DFT results

r2SCAN+rVV10 gives AsCNb$_2$ MAX phase (P6$_3$/mmc, No. 194) a cell volume per atom of 14 Å^3/atom.

DFT (r2SCAN) gives Tb2Co2In (Cmmm) a calculated density of 8.69 g/cm³, an energy relative to competing phases of 4 meV per atom and an electronic DOS g(E$_F$) of 0.56 per eV per atom.